Calculated properties

compound	space group	method	result
F6Pb2RbTl	Amm2	HSE06	calculated direct band gap 4.78 eV
MgO3Pb	R-3	HSE06	calculated direct band gap 2.77 eV; volumetric mass density 7.68 g/cc; energy relative to the most stable decomposition products 22 meV atom⁻¹